Simulation summary

| crystal | system | method | remark | passivation reaction energy (negative if exothermic) exchanging atoms with orthorhombic S8 (Fermi level at mid-gap of Si0.75Ge0.25) [eV] | passivation reaction energy (negative if exothermic) from H2S, releasing H2 (Fermi level at mid-gap of Si0.75Ge0.25) [eV] |
|---|---|---|---|---|---|
| SiO2/Si0.75Ge0.25(001) strained to Si | Si dangling bond (backed by two Si and one Ge, a centre of the Pb family) with added S near the interface, 0.9 Å deep in Si0.75Ge0.25, measured from interface 1 | DFT-r2SCAN | one site in one model; the site was built around H, so may be tight; a lower structure may be missing; not checked against measurements | -0.96 | -0.68 |